antipolar orthorhombic (Pbca) HfO2 with N on 3.12% of the anion sites and H on 3.12% of the anion sites (unstrained Hf₃₂O₆₀N₂H₂ supercell) was studied in r2SCAN+rVV10, where its effective coordination number of Hf equals 6.8, its mean bond length of hafnium atoms equals 2.134 Å, its effective coordination number of O equals 3.5, its mean bond length of oxygen atoms equals 2.132 Å, its effective coordination number of N equals 4.0 and its mean bond length of nitrogen atoms equals 2.112 Å. monoclinic (P21/c) HfO₂ with S on 6.25% of the anion sites (unstrained Hf₃₂O₆₀S₄ supercell) was studied in r2SCAN+rVV10, where its effective coordination number of Hf equals 6.5, its mean bond length of hafnium atoms equals 2.143 Å, its effective coordination number of O equals 3.4, its mean bond length of oxygen atoms equals 2.137 Å, its effective coordination number of S equals 3.7 and its mean bond length of sulfur atoms equals 2.558 Å.